Simulation summary

According to r2SCAN+rVV10, TiBi4 (P4/mcc) has a dip position in the reflection spectrum of 740 nm and a dip reflectance of 56 %.

At the r²SCAN level, the 193Ir Mössbauer spectrum of Sc5Ir2Au2 (Cmce) shows an Ir isomer shift δ (vs. Ir metal) of 2.48 mm/s.

At the r²SCAN level, La3Rh2C2N3 (I4/mmm, no. 139) shows an incompressibility of 168 GPa.

According to r²SCAN, LaPaGe2O8 (I-4m2) has a 5f orbital population per Pa atom (occupied states) of 1.4, a band center ε_5f − E_VBM of occupied Pa states of -1.81 eV, a 4s orbital population per Ge atom (occupied states) of 0.6, a band center ε_4s − E_VBM of occupied Ge states of -6.63 eV, a 4p orbital population per Ge atom (occupied states) of 0.9 and a band center ε_4p − E_VBM of occupied Ge states of -3.64 eV.

According to r²SCAN, CoTa2Ti2 (I4/mmm, no. 139) has an imaginary part of the dielectric constant due to interband transitions at 0.5 eV of 79, an imaginary part of the dielectric constant due to interband transitions at 0.75 eV of 58, an imaginary part of the dielectric constant due to interband transitions at 1 eV of 37, an imaginary part of the dielectric constant due to interband transitions at 1.25 eV of 27, an imaginary part of the dielectric constant due to interband transitions at 1.5 eV of 26 and an imaginary part of the dielectric constant due to interband transitions at 2 eV of 22.

At the r2SCAN+U level, PuUSr2O6 (P21/c, no. 14) shows a 6d orbital population per U atom (occupied states) of 1.7, a band center ε_6d − E_VBM of occupied U states of -5.05 eV, a 5f orbital population per U atom (occupied states) of 2.6, a band center ε_5f − E_VBM of occupied U states of -2.66 eV, a 6d orbital population per Pu atom (occupied states) of 1.2 and a band center ε_6d − E_VBM of occupied Pu states of -4.64 eV.

At the r²SCAN level, Li5SbO5 (C2/m, no. 12) shows a C44 of 58.5 GPa, a C55 of 56.0 GPa, a C66 of 91.1 GPa, a C15 of 3.1 GPa, a C25 of 15.1 GPa and a C35 of -10.2 GPa.

At the r2SCAN+rVV10 level, C20H30N4O10 (P-1, no. 2) shows an average volume of carbon atoms by Bader partitioning of 7.4 Å3, an average volume of hydrogen atoms by Bader partitioning of 5.3 Å3, an average volume of oxygen atoms by Bader partitioning of 17.7 Å3 and an average volume of nitrogen atoms by Bader partitioning of 10.8 Å3.